Computed values

Compound; Case; Method; Remark; Result
Σ5 (310)[001] symmetric tilt coincidence-site-lattice boundary in CsCl-type RuAl with Ti occupying the Al site; solute at the most compressed Al site of the GB, 1 atom per 0.84 nm²; DFT-r2SCAN; not checked against measurements; segregation energy from a substitutional site in bulk RuAl (negative if bound) 0.63 eV
Si substituting for Al at the coincidence interface of RuAl(110) with N-terminated TiN(111); interfacial solute density of one atom per 1.64 nm², 13:21 surface cells in coincidence at 11.3°, TiN side strained by 1.7% and -1.2%; DFT-PBEsol; "not checked against measurements; an idealized interface, with no sites tried inside the TiN"; segregation energy from a substitutional site in bulk RuAl (negative if bound) (most stable site) 0.03 eV
Cu substituting for Ru at the coincidence interface of RuAl(110) with Si-terminated 3C-SiC(111); one solute atom per 1.64 nm², matched at 13:20 surface cells, rotated by 16.1°, SiC strained by 0.8% and -1.3%; DFT-PBEsol; "not checked against measurements; an idealized interface, with no sites tried inside the SiC"; segregation energy from a substitutional site in bulk RuAl (negative if bound) (most stable site) -0.42 eV
S substituting for Ru at the coincidence interface of RuAl(110) with Ta-terminated WC-type TaN(0001); Ru replaced by a solute atom 3.4 Å from the interface, coverage one solute per 1.51 nm², 6 and 10 surface cells matched, relative rotation 24.7°, TaN strained 1.6% and -0.5%; DFT-r2SCAN; "not checked against measurements; an idealized interface, with no sites tried inside the TaN"; segregation energy from a substitutional site in bulk RuAl (negative if bound) -0.34 eV
Cl substituting for Al at the coincidence interface of RuAl(110) with Ti(0001); one solute atom per 1.26 nm², matched at 10:18 surface cells, rotated by 5.3°, Ti strained by -2.2% and -4.2%; DFT-PBEsol; "not checked against measurements; an idealized interface, with no sites tried inside the Ti"; segregation energy from a substitutional site in bulk RuAl (negative if bound) (most stable site) -1.15 eV
Co substituting for Ru at the metastable form of the coincidence interface of RuAl(110) with O-terminated α-quartz SiO2(0001); Ru replaced by a solute atom 0.5 Å from the interface, coverage one solute per 1.26 nm², 10 and 6 surface cells matched, relative rotation 0°, SiO2 strained 1.1% and -1%; DFT-r2SCAN; "not checked against measurements; an idealized interface, with no sites tried inside the SiO2; the partner has distorted; the clean interface may be only metastable; the host has moments that may be an artifact; the interface was relaxed in a higher electronic state"; segregation energy from a substitutional site in bulk RuAl (negative if bound) -0.91 eV